Relaxed structures from a DFT study of the aqueous cleavage of the In-O bond of InCl2(H2O)-OIn(OH)2(H2O) (a cluster model of In2O3) by water; 3 further explicit waters, hydrolysis

They can include metastable forms and fragments. Learned potentials proposed many of the starting structures.

The reactants' complex (2 Cl, 14 H, 2 In and 9 O atoms, singlet), relaxed in B3LYP-D4 in a continuum of water:
27
pbc="F F F"
O 1.341 1.366 -0.408
In -0.793 0.842 -0.892
O -1.149 2.491 -2.085
O -2.992 0.291 -1.326
O -0.77 -0.931 0.279
In 1.057 -2.143 0.607
O 0.859 -2.53 -1.451
Cl 3.28 -3.33 0.719
Cl -0.145 -3.516 2.24
O 0.192 1.006 2.941
O -0.164 -0.499 -2.564
O 1.884 -0.359 1.403
O -1.391 1.894 1.029
H 1.932 1.265 -1.171
H -0.39 3.092 -2.032
H -3.326 -0.41 -0.741
H -3.618 1.029 -1.234
H 1.68 -2.891 -1.817
H 1.672 0.71 0.306
H -0.265 0.389 3.534
H 0.853 0.45 2.436
H 0.459 -0.075 -3.176
H 0.31 -1.338 -2.18
H 2.802 -0.476 1.691
H -1.218 -0.779 1.124
H -1.293 2.858 0.972
H -0.811 1.592 1.797

The products' complex (2 Cl, 14 H, 2 In and 9 O atoms, singlet), relaxed in B3LYP-D4 in a continuum of water:
27
pbc="F F F"
O 1.027 2.041 0.693
In -0.979 1.559 -0.206
O -1.097 3.393 -1.098
O -2.944 0.723 -1.085
O -1.716 0.854 1.586
In 1.269 -1.838 1.393
O 2.396 -0.157 0.906
Cl 2.685 -3.767 1.662
Cl 0.137 -1.34 3.47
O -2.743 -1.435 0.538
O -0.07 0.055 -1.489
O -0.141 -2.137 -0.101
O 2.58 0.302 -1.725
H 1.551 2.633 0.13
H -1.934 3.467 -1.58
H -2.906 0.579 -2.044
H -3.021 -0.179 -0.668
H 3.17 -0.078 1.485
H 1.587 1.203 0.82
H -2.45 -0.679 1.11
H -1.878 -1.831 0.273
H 0.905 0.2 -1.662
H -0.116 -0.845 -1.021
H 0.039 -2.954 -0.593
H -0.992 0.601 2.182
H 2.966 -0.441 -2.212
H 2.675 0.07 -0.763

The products' complex (2 Cl, 14 H, 2 In and 9 O atoms, singlet), relaxed in B3LYP-D4 in a continuum of water:
27
pbc="F F F"
O 1.278 1.403 0.11
In -0.868 1.153 -0.456
O -0.725 2.511 -2.009
O -3.131 0.868 -0.965
O -1.273 0.01 1.239
In 2.162 -2.163 0.71
O 2.197 -0.334 1.736
Cl 4.492 -1.88 -0.216
Cl 2.54 -4.267 1.888
O -1.351 3.027 0.844
O -0.553 -0.637 -1.745
O 1.28 -2.285 -1.188
O 0.006 -2.194 1.47
H 1.878 1.426 -0.653
H -0.488 2.037 -2.82
H -3.513 1.612 -1.461
H -3.694 0.763 -0.179
H 3.115 -0.089 1.928
H 1.664 0.706 0.769
H -2.085 2.902 1.468
H -1.591 3.806 0.314
H 0.205 -1.306 -1.501
H -1.361 -1.163 -1.851
H 1.964 -2.252 -1.875
H -1.107 0.525 2.043
H -0.504 -1.308 1.359
H -0.536 -2.874 1.04
